DFT (PBE) gives Sb replacing Sn (site 2 of 2) in ordered Sn0.75Ge0.25O2 in Immm (1 out of 6) a substitution energy of 1.13 eV.
SevenNet-0 (machine-learned potential) predicts that the VW3Si8(010) surface in Immm (3.9 Å slab) has a surface formation energy of 1.48 J m⁻².
HSE06@PBE predicts that the PbSb2O6-type SrSb2O6(10-11) surface in P-31m (10.5 Å slab) has a calculated direct band gap of 3.946 eV.
DFT-LDA gives the (010) surface of PdNiGeSi in P21/m (6.9 Å film) a DOS near EF (about ±0.2 eV) of 0.464 states/eV per atom.